According to r2SCAN+rVV10 and HSE06, MgMnGa4Se8 (P-4) has an elastic constant (C16) of 1.7 GPa.
At the r2SCAN level, Sm3NaSiS7 (P63) shows an elastic constant (C11) of 119 GPa, an elastic constant (C12) of 38.6 GPa, an elastic constant (C13) of 54.9 GPa, an elastic constant (C33) of 108 GPa and an elastic constant (C44) of 43.9 GPa.
At the r2SCAN level, CaScAlSiO6 (C2) shows an elastic constant (C46) of 4.2 GPa.
According to r2SCAN, NbSb3(PO4)6 (R3) has an elastic constant (C11) of 99.7 GPa, an elastic constant (C12) of 41.2 GPa, an elastic constant (C13) of 48.3 GPa, an elastic constant (C33) of 87.5 GPa, an elastic constant (C44) of 45.2 GPa and an elastic constant (C14) of -14.4 GPa.
At the r2SCAN+rVV10 and r2SCAN level, InAgTeS (Cc) shows an elastic constant (C46) of -1.2 GPa.
According to r2SCAN, Cu2Bi2O2TeS (P4mm) has an elastic constant (C11) of 151 GPa, an elastic constant (C12) of 55.0 GPa, an elastic constant (C13) of 55.9 GPa, an elastic constant (C33) of 101 GPa, an elastic constant (C44) of 23.4 GPa and an elastic constant (C66) of 41.9 GPa.
At the r2SCAN level, CdBeGe2P4 (I-4) shows an elastic constant (C11) of 129 GPa, an elastic constant (C12) of 55.8 GPa, an elastic constant (C13) of 58.1 GPa, an elastic constant (C33) of 132 GPa, an elastic constant (C44) of 65.0 GPa and an elastic constant (C66) of 63.6 GPa.
At the r2SCAN level, Al2BaO4 (Ama2) shows an elastic constant (C44) of 31.2 GPa, an elastic constant (C55) of 42.8 GPa and an elastic constant (C66) of 52.0 GPa.
According to r2SCAN, MoO3 (P63) has an elastic constant (C11) of 146 GPa, an elastic constant (C12) of 39.8 GPa, an elastic constant (C13) of 35.0 GPa, an elastic constant (C33) of 198 GPa and an elastic constant (C44) of 43.8 GPa.
According to r2SCAN, 15R-ZnS has an elastic constant (C11) of 129 GPa, an elastic constant (C12) of 59.1 GPa, an elastic constant (C13) of 45.2 GPa, an elastic constant (C33) of 151 GPa, an elastic constant (C44) of 29.8 GPa and an elastic constant (C14) of 2.5 GPa.
At the r2SCAN and PBEsol+U level, Ca6CoC2N7 (P21212) shows an elastic constant (C11) of 133 GPa, an elastic constant (C12) of 48.7 GPa, an elastic constant (C13) of 40.9 GPa, an elastic constant (C22) of 76.0 GPa, an elastic constant (C23) of 27.6 GPa and an elastic constant (C33) of 133 GPa.
At the r2SCAN level, AlMgON (Pca21) shows an elastic constant (C11) of 294 GPa, an elastic constant (C12) of 111 GPa, an elastic constant (C13) of 101 GPa, an elastic constant (C22) of 277 GPa, an elastic constant (C23) of 96.7 GPa and an elastic constant (C33) of 267 GPa.
At the r2SCAN+rVV10 and r2SCAN level, ordered Hg0.5Zn0.5Te (Pmc21) shows an elastic constant (C11) of 70.6 GPa, an elastic constant (C12) of 37.6 GPa, an elastic constant (C13) of 28.6 GPa, an elastic constant (C22) of 72.5 GPa, an elastic constant (C23) of 30.2 GPa and an elastic constant (C33) of 89.8 GPa.
According to r2SCAN and PBEsol+U, Sn2MnLa6S14 (P3) has an elastic constant (C11) of 101 GPa, an elastic constant (C12) of 36.5 GPa, an elastic constant (C13) of 48.2 GPa, an elastic constant (C33) of 70.0 GPa, an elastic constant (C44) of 35.8 GPa and an elastic constant (C14) of -2.9 GPa.
According to r2SCAN+rVV10 and r2SCAN, InYSeS (P-6m2) has an elastic constant (C11) of 78.5 GPa, an elastic constant (C12) of 27.7 GPa, an elastic constant (C13) of 27.8 GPa, an elastic constant (C33) of 88.5 GPa and an elastic constant (C44) of 23.0 GPa.
At the r2SCAN level, ordered ZnSn0.5Si0.5N2 (Pmn21) shows an elastic constant (C11) of 333 GPa, an elastic constant (C12) of 127 GPa, an elastic constant (C13) of 94.5 GPa, an elastic constant (C22) of 305 GPa, an elastic constant (C23) of 98.9 GPa and an elastic constant (C33) of 361 GPa.
According to r2SCAN, SmPO4 (P6422) has an elastic constant (C11) of 185 GPa, an elastic constant (C12) of 65.4 GPa, an elastic constant (C13) of 62.9 GPa, an elastic constant (C33) of 260 GPa and an elastic constant (C44) of 47.2 GPa.
At the r2SCAN+rVV10 and r2SCAN level, Sr2GeSe4 (P21) shows an elastic constant (C11) of 62.8 GPa, an elastic constant (C12) of 20.1 GPa, an elastic constant (C13) of 23.7 GPa, an elastic constant (C22) of 51.6 GPa, an elastic constant (C23) of 18.3 GPa and an elastic constant (C33) of 64.3 GPa.
At the r2SCAN level, CuMgYP2 (P3m1) shows an elastic constant (C11) of 177 GPa, an elastic constant (C12) of 48.0 GPa, an elastic constant (C13) of 47.4 GPa, an elastic constant (C33) of 86.6 GPa, an elastic constant (C44) of 48.9 GPa and an elastic constant (C14) of 5.7 GPa.
At the r2SCAN level, Na3BiO3 (I-43m) shows an elastic constant (C11) of 81.9 GPa, an elastic constant (C12) of 26.6 GPa and an elastic constant (C44) of 29.8 GPa.
According to r2SCAN+U and HSE06, V3HfO9 (Cc) has an elastic constant (C44) of 16.8 GPa, an elastic constant (C55) of 35.6 GPa, an elastic constant (C66) of 35.8 GPa, an elastic constant (C15) of -6.8 GPa, an elastic constant (C25) of 5.6 GPa and an elastic constant (C35) of 10.6 GPa.
At the r2SCAN level, SrGe2P2 (P42mc) shows an elastic constant (C11) of 132 GPa, an elastic constant (C12) of 14.3 GPa, an elastic constant (C13) of 26.8 GPa, an elastic constant (C33) of 106 GPa, an elastic constant (C44) of 26.4 GPa and an elastic constant (C66) of 16.3 GPa.
According to r2SCAN, RhNbGe (F-43m) has an elastic constant (C11) of 265 GPa, an elastic constant (C12) of 152 GPa and an elastic constant (C44) of 94.7 GPa.
According to r2SCAN and HSE06, Al4MnZnSe8 (C2) has an elastic constant (C46) of 0.0 GPa.